DFT results

compound & symmetry & theory & result \\
\hline
orthorhombic Sc$_{6}$Co$_{5}$Ru & Immm & r2SCAN & Bader volume averaged over Sc sites 10.6 Å^3; Bader volume averaged over Co sites 19.9 Å^3; Bader volume averaged over Ru sites 24.1 Å^3 \\
LaPdGaGe2 & I-4m2 & r2SCAN & formation enthalpy -0.7 eV per atom \\
orthorhombic CoZnSn & Pnma & r2SCAN & ħω_p 3.04 eV; root-mean-square Fermi velocity 3.27 ×10⁵ m/s; λ × ρ$_{0}$ 19.0 ×10⁻¹⁶ Ω m²; ħω_p,min 2.41 eV; maximum plasma frequency 3.96 eV; resistivity × MFP along the best axis 11.2 ×10⁻¹⁶ Ω m² \\
NiInZrS3 & P21/m & r2SCAN & Bader volume averaged over Ni sites 11.7 Å^3; Bader volume averaged over In sites 26.4 Å^3; Bader volume averaged over Zr sites 12.5 Å^3; Bader volume averaged over S sites 25.6 Å^3 \\